DFT results

formula; space group; case; functional; remark; result
Na2LiTaS4; P-42m; Mo substituting for Ta, 1 in 4; SOGGA; -; substitution energy 2.30 eV
orthorhombic Al₂CoPt₆; Fmmm; -; DFT (r2SCAN); -; ΔHf -0.65 eV/atom
orthorhombic Sn₂Zn₃MgO₈; Imm2; neutral Zn vacancy defect (6-fold site), 28-atom supercell, referenced to the pure elements; r²SCAN+D3(BJ); -; ΔEf 5.98 eV
rhombohedral AlPd₂Sc₄(0001); R-3m; 22.0-Å-thick slab; MS-B86bl; doubtful: the cell isn't fully relaxed; WF 2.57 eV
orthorhombic AlGaNP(110); Pmc2₁; 9.1-Å-thick slab; DFT (r2SCAN); -; ionization potential (IP) 5.49 eV
cubic ZnAg₂Mg; Fm-3m; Pb-on-Mg substitution, 1 out of 8; DFT (LDA); doubtful: it includes the strain energy of another functional's geometry; substitution energy 1.71 eV
BaIr2GaSn; P4/nmm; (100) surface, 8.9 Å film; WC; doubtful: it includes the strain energy of another functional's geometry; surface energy σ 1.11 J/m2
monoclinic TeSe₂; C2; neutral interstitial Li atom, 24-atom host supercell; rVV10; -; "calculated maximum bandgap in the neighbourhood of the Fermi energy 0.296 eV; calculated energy separation between the highest filled and lowest empty states 0.000 eV"
tetragonal CuPS₃; P4₂/mnm; Te-on-S substitution (2-fold site), 1 out of 24; GAM; doubtful: it includes the strain energy of another functional's geometry; substitution energy 0.89 eV
IrPdGe2; Pmn21; (100) surface, 3.6 Å film; HISS+SOC; doubtful: it includes the strain energy of another functional's geometry; surface energy σ 1.35 J/m2
orthorhombic TlAgS; Pnma; neutral interstitial Cu atom, 24-atom host supercell; hybrid DFT (HSE06); -; "calculated maximum bandgap in the neighbourhood of the Fermi energy 1.111 eV; calculated energy separation between the highest filled and lowest empty states 0.000 eV"
hexagonal GaNiLa; P6₃/mmc; neutral Ga vacancy defect, 24-atom supercell, referenced to the pure elements; WC; doubtful: it includes the strain energy of another functional's geometry; ΔEf 2.17 eV
trigonal NbTaHf; P3m1; neutral Nb antisite on the Ta site, 27-atom host supercell; DFT (r2SCAN); -; DOS near EF (about ±0.4 eV) 1.222 states/eV per atom
monoclinic AgBaSbSe₃(010); P2₁/m; 8.5-Å-thick slab; optB88-vdW; -; ionization potential (IP) 4.47 eV
hexagonal Sn₂Pt₄LaCa; P-6m2; neutral Ca self-interstitial, 32-atom supercell, referenced to the pure elements; DFT (PBEsol); -; ΔEf 0.47 eV
monoclinic CuAsO₄; C2/c; neutral Cu vacancy defect, 36-atom host supercell; DFT (PBEsol); -; "M_tot per cell 2.997 μ_B; max. atomic spin moment ms 0.557 μ_B"